Computed values

With HSE, we obtain for Cu on Hf's site in monoclinic HfO2 (space group P21/c) (charge +1, spin 1, about C1 symmetry, nucleus: O with 2 Hf at 2.06 to 2.09 Å and 1 O at 2.30 Å, 2.71 Å from the atom with the most spin) (remark: a lower, rearranged state exists; the ground state is unsure) a p-projected spin magnetization within the atom's PAW sphere of 0.612 electrons. With HSE, we obtain for Sb on Si's site in β-Si3N4 (space group P63/m) (charge 0, spin 1/2, about Cs symmetry, nucleus: N with 2 Si at 1.67 to 1.70 Å and 1 Sb at 2.03 Å, 2.03 Å from the atom with the most spin, mean of 2 alike) (remark: this charge is never the stable one) a p-projected spin magnetization within the atom's PAW sphere of 0.144 electrons. With HSE, we obtain for C on O's site next to Mg on Si's site in alpha-quartz SiO2 (space group P3221) (charge 0, spin 1, about C1 symmetry, nucleus: O with 2 Si at 1.62 Å, 2.97 Å from the atom with the most spin) (remark: the ground state is unsure) a p-projected spin magnetization within the atom's PAW sphere of 0.009 electrons. With HSE, we obtain for the point defect Cu_Si in sinoite (disilicon dinitride oxide) (charge -2, spin 1/2, about C1 symmetry, nucleus: O with 1 Si at 1.57 Å and 1 Cu at 1.85 Å, 1.85 Å from the atom with the most spin) a p-projected spin magnetization within the atom's PAW sphere of 0.042 electrons. Calculations on a vacancy of Al next to a vacancy of O in θ-Al2O3 (space group C2/m) (charge +2, spin 3/2, on the Al site with 4 O at a mean 1.77 Å and the O site with 3 Al at a mean 1.83 Å, about Cs symmetry, nucleus: O with 3 Al at 1.75 to 1.85 Å, 2.65 Å from the atom with the most spin, mean of 2 alike) with HSE (remark: the ground state is unsure) yield a p-projected spin magnetization within the atom's PAW sphere of 0.025 electrons. With HSE, we obtain for the N_O–v_Zn pair in wurtzite zinc oxide (space group P63mc) (charge +1, spin 1, about C1 symmetry, nucleus: O with 4 Zn at 1.94 to 1.98 Å, 3.34 Å from the atom with the most spin) a p-projected spin magnetization within the atom's PAW sphere of 0.012 electrons.